DFT results

At the r²SCAN+rVV10 level, the band of the antisymmetric C-H stretch of CH3 bonded to N (the 2nd highest in wavenumber of 3 such; 3 modes per cell) at the reacting site after the step Hf-O-H* + SiH(NMe2)3 → Hf-O-SiH(NMe2)2* + HNMe2 (earlier: HfCl4 binds at O-H and loses Cl as HCl, then H2O replaces the grafted group's Cl with OH, releasing HCl (three times)) on α-cristobalite SiO2(101) with a single-silanol density of 4.9 nm⁻² (1.6 nm² cell) (remark: not checked against measurements; the product may have lower forms) shows an IR intensity per cell from the dynamic dipole normal to the surface of 18 km/mol.